formula & space group & method & specific heat at constant volume at 298 K [kJ/(kg K)] \\
\hline
Sr$_{5}$Cr$_{3}$O$_{12}$F & P2$_{1}$, #4 & r²SCAN+U & 0.513 \\
double perovskite NaGdMgWO$_{6}$ & - & r2SCAN & 0.397 \\
AgBi$_{2}$F$_{12}$ (silver bismuth fluoride) & P$\bar{1}$, #2 & r²SCAN+rVV10 & 0.422 \\
Na2AgAs & Cmcm & r2SCAN & 0.421 \\
Cu6TaVS8 & P-4m2 & r2SCAN & 0.410 \\
RhTe$_{6}$Br$_{3}$ & R$\bar{3}$c, #167 & r²SCAN+rVV10 & 0.218 \\
Mn$_{3}$PtO$_{8}$ (manganese platinum oxide) & R$\bar{3}$m, #166 & r²SCAN+U+rVV10 & 0.423 \\
Er$_{2}$(C$_{2}$O$_{4}$)(HPO$_{3}$)$_{2}$·4H$_{2}$O & P$\bar{1}$, #2 & r2SCAN & 0.622 \\
Au$_{3}$NbTe$_{4}$ (gold niobium telluride) & P$\bar{4}$3m, #215 & r²SCAN+rVV10 & 0.162 \\
Ag$_{2}$Mg$_{3}$F$_{8}$ (silver magnesium fluoride) & C2/m, #12 & r2SCAN & 0.623 \\
GaO (gallium oxide) & Immm, #71 & r2SCAN & 0.463 \\
Ba$_{6}$SeS$_{5}$ & C2/m, #12 & r²SCAN+rVV10 & 0.272 \\
usovite-type Ba$_{2}$CaCuCr$_{2}$F$_{14}$ & - & r²SCAN+U & 0.564 \\
Sr$_{6}$Te$_{3}$Se$_{2}$S & C2/m, #12 & r²SCAN+rVV10 & 0.265 \\
TbCuS$_{2}$ (terbium copper sulfide) & P2$_{1}$/c, #14 & r2SCAN & 0.323 \\
Rb$_{2}$LiFeF$_{6}$ (rubidium lithium iron fluoride) & Fm$\bar{3}$m, #225 & r²SCAN+U & 0.636 \\